PET-OMat-S (machine-learned potential) gives Sc4Au2AgGa (R-3m) a C<sub>44</sub> of 28.59 GPa, a polycrystalline Poisson's ratio ν (Hill average) of 0.336, a longitudinal acoustic velocity (polycrystalline average) of 4.118 km s⁻¹, a transverse elastic wave velocity in the polycrystal of 2.048 km s⁻¹ and a Debye temperature from elastic constants of 253.1 K.
MACE-MPA-0 (machine-learned potential) gives Zr<sub>2</sub>Nb<sub>2</sub>C<sub>3</sub> (zirconium niobium carbide) (R-3m) a C<sub>44</sub> of 57.51 GPa, a polycrystalline Poisson's ratio ν (Hill average) of 0.308, a longitudinal acoustic velocity (polycrystalline average) of 6.701 km s⁻¹, a transverse elastic wave velocity in the polycrystal of 3.528 km s⁻¹ and a Debye temperature from elastic constants of 490.2 K.
MEAM (force field) predicts that Mn<sub>2</sub>FeCo intermetallic (I-4m2) has a C<sub>44</sub> of 74.86 GPa, a polycrystalline Poisson's ratio ν (Hill average) of 0.357, a longitudinal acoustic velocity (polycrystalline average) of 5.486 km s⁻¹, a transverse elastic wave velocity in the polycrystal of 2.584 km s⁻¹ and a Debye temperature from elastic constants of 380.8 K.
SevenNet-l3i5 (machine-learned potential) gives Zr5GaSn2 (I4/mcm) a C<sub>44</sub> of 25.72 GPa, a polycrystalline Poisson's ratio ν (Hill average) of 0.347, a longitudinal acoustic velocity (polycrystalline average) of 4.488 km s⁻¹, a transverse elastic wave velocity in the polycrystal of 2.171 km s⁻¹ and a Debye temperature from elastic constants of 260.1 K.
PET-OMAD-S (machine-learned potential) predicts that Y<sub>3</sub>Ag<sub>2</sub>Al intermetallic (P4/mmm) has a C<sub>44</sub> of 41.70 GPa, a polycrystalline Poisson's ratio ν (Hill average) of 0.305, a longitudinal acoustic velocity (polycrystalline average) of 4.120 km s⁻¹, a transverse elastic wave velocity in the polycrystal of 2.182 km s⁻¹ and a Debye temperature from elastic constants of 255.6 K.
PET-OMat-S (machine-learned potential) predicts that Ta<sub>2</sub>VFe<sub>3</sub> intermetallic (P6<sub>3</sub>/mmc) has a C<sub>44</sub> of 58.45 GPa, a polycrystalline Poisson's ratio ν (Hill average) of 0.318, a longitudinal acoustic velocity (polycrystalline average) of 4.900 km s⁻¹, a transverse elastic wave velocity in the polycrystal of 2.533 km s⁻¹ and a Debye temperature from elastic constants of 356.1 K.
SevenNet-0 (machine-learned potential) predicts that SrCaNi<sub>4</sub>Sn<sub>2</sub> intermetallic (P-6m2) has a C<sub>44</sub> of 17.46 GPa and a polycrystalline Poisson's ratio ν (Hill average) of 0.299.
PET-MAD-S 1.6 (machine-learned potential) predicts that Pb2CdSeTe2 (P3m1) has a C<sub>44</sub> of 19.72 GPa, a polycrystalline Poisson's ratio ν (Hill average) of 0.338, a longitudinal acoustic velocity (polycrystalline average) of 2.824 km s⁻¹, a transverse elastic wave velocity in the polycrystal of 1.398 km s⁻¹ and a Debye temperature from elastic constants of 149.1 K.
PET-OMat-S (machine-learned potential) gives NiPtBi<sub>2</sub> intermetallic (P-3m1) a C<sub>44</sub> of 34.62 GPa, a polycrystalline Poisson's ratio ν (Hill average) of 0.349, a longitudinal acoustic velocity (polycrystalline average) of 3.228 km s⁻¹, a transverse elastic wave velocity in the polycrystal of 1.554 km s⁻¹ and a Debye temperature from elastic constants of 186.6 K.
GGA-PBEsol gives SrBiO3 (R-3) a C<sub>44</sub> of 35.20 GPa, a polycrystalline Poisson's ratio ν (Hill average) of 0.325, a longitudinal acoustic velocity (polycrystalline average) of 4.740 km s⁻¹, a transverse elastic wave velocity in the polycrystal of 2.411 km s⁻¹ and a Debye temperature from elastic constants of 321.7 K.
PET-OMAD-S (machine-learned potential) gives LaCu<sub>2</sub>P<sub>2</sub> (lanthanum copper phosphide) (P-3m1) a C<sub>44</sub> of 24.17 GPa, a polycrystalline Poisson's ratio ν (Hill average) of 0.347, a longitudinal acoustic velocity (polycrystalline average) of 4.833 km s⁻¹, a transverse elastic wave velocity in the polycrystal of 2.341 km s⁻¹ and a Debye temperature from elastic constants of 300.9 K.
PET-OMat-S (machine-learned potential) gives Sc<sub>3</sub>In<sub>3</sub>TiSe<sub>8</sub> (scandium indium titanium selenide) (R-3m) a C<sub>44</sub> of 20.77 GPa and a polycrystalline Poisson's ratio ν (Hill average) of 0.237.
PET-MAD-S 1.6 (machine-learned potential) predicts that ZnCd<sub>4</sub>Se<sub>4</sub>S (I-4) has a C<sub>44</sub> of 25.97 GPa, a highest zone-center phonon frequency of the computed cell of 267.3 cm⁻¹, a ZnCd<sub>4</sub>Se<sub>5</sub>–ZnCd<sub>4</sub>S<sub>5</sub> mixing energy (I-4 endmembers as reference) of 2.031 meV atom⁻¹, a polycrystalline Poisson's ratio ν (Hill average) of 0.349, a longitudinal acoustic velocity (polycrystalline average) of 3.789 km s⁻¹ and a transverse elastic wave velocity in the polycrystal of 1.826 km s⁻¹.
PET-MAD-S 1.6 (machine-learned potential) gives BaAg<sub>2</sub> intermetallic (P6/mmm) a C<sub>44</sub> of 16.96 GPa, a polycrystalline Poisson's ratio ν (Hill average) of 0.331, a longitudinal acoustic velocity (polycrystalline average) of 3.103 km s⁻¹, a transverse elastic wave velocity in the polycrystal of 1.560 km s⁻¹ and a Debye temperature from elastic constants of 168.8 K.
GFN1-xTB (tight binding) predicts that In<sub>5</sub>Ga<sub>2</sub>N<sub>7</sub> (indium gallium nitride) (I-4m2) has a C<sub>44</sub> of 41.26 GPa, a polycrystalline Poisson's ratio ν (Hill average) of 0.317 and a calculated Vickers hardness (empirical relation) of 5.212 GPa.
SevenNet-0 (machine-learned potential) gives Sc5Ni4Zn (P4/mmm) a C<sub>44</sub> of 19.87 GPa, a polycrystalline Poisson's ratio ν (Hill average) of 0.404, a longitudinal acoustic velocity (polycrystalline average) of 4.772 km s⁻¹, a transverse elastic wave velocity in the polycrystal of 1.917 km s⁻¹ and a Debye temperature from elastic constants of 254.5 K.